First-principles data

tetrataenite (NiFe), (110) facet, 10.5 Å slab | WC | calculated band gap: 0.0 eV
LuOBiS₂ in P4/nmm, #129, atomically thin sheet, 2 monolayers | r²SCAN+rVV10 | calculated band gap: 0.8 eV
In₆Te₃SeS₂, atomically thin sheet | DFT (r2SCAN) | calculated band gap: 1.8 eV
GaB₂As₃ in Imm2, #44 | GLLB-SC | calculated band gap: 1.0 eV